According to PBEsol+U, Ba₂TiRuO₆ [No. 38] (remark: doubtful) has a density of states within about 0.2 eV of the Fermi energy of 0.394 states/eV per atom, a spin polarisation near the Fermi level of 7.71 % and a maximum spin magnetic moment on a single atom of 0.176 Bohr magnetons.
As measured, CsCrCl3 (phase not stated) has an ordered moment of 3.2 μB (for Cr, neutron diffraction). According to DFT-PBE, alpha-CsCrCl3 [P63/mmc] (spins alternating (0001) planes) has a density of states within about 0.2 eV of the Fermi energy of 1.064 states/eV per atom, a maximum spin magnetic moment on a single atom of 3.540 Bohr magnetons and an E − E(FM start) of -2.69 meV per Cr atom.
According to revPBE, CoAu₂Ag [No. 12] ([100] axis strained uniaxially by -0.8%) has a density of states within about 0.2 eV of the Fermi energy of 0.923 states/eV per atom, a Fermi velocity averaged over the Fermi surface of 2.906 10⁵ m/s, a spin polarisation near the Fermi level of -70.74 % and a maximum spin magnetic moment on a single atom of 1.806 Bohr magnetons.
According to revPBE, NbSF₂ [No. 123] ((001) plane strained biaxially by -3%) has a density of states within about 0.2 eV of the Fermi energy of 0.440 states/eV per atom, a Fermi velocity averaged over the Fermi surface of 5.183 10⁵ m/s, an energy relative to the unstrained structure of 31.73 meV/atom and an average in-plane stress (tensile positive) of -9.010 GPa.